Calculated properties

## In-Ga-Zn oxide (amorphous, 1:2:1 metal atomic ratio), O atom (bonded to 2 Ga and 1 Zn; 3.63 Å from the defect) at interstitial H (charge -1; as a hydroxyl; nearest metals Ga at 2.4 Å, Ga at 2.5 Å, In at 3.1 Å, Ga at 3.3 Å and Ga at 3.3 Å)
r²SCAN results
remark: not checked against measurements; a learned potential made the glass; metals trap two of the electrons, and in HSE06 such forms are almost never as stable as charge +1; includes a lasting rearrangement of the glass; without the cell's charged background, about 0.2 eV higher per unit of positive charge; with the core hole its sign may differ
initial-state oxygen 1s core-electron binding energy minus its mean value in the film without defects: 0.56 eV
O 1s BE shift (initial state only, same atom, defective minus pristine): 0.12 eV

## Al diffusion along the Σ3 (111)[1-10] symmetric tilt grain boundary in fcc Rh
RPBE results
remark: the same calculation in r2SCAN missed its lab check
diffusion barrier of the Al_RhV_Rh pair along [1-10]: 1.58 eV
diffusion barrier of the Al_RhV_Rh pair along [11-2]: 1.58 eV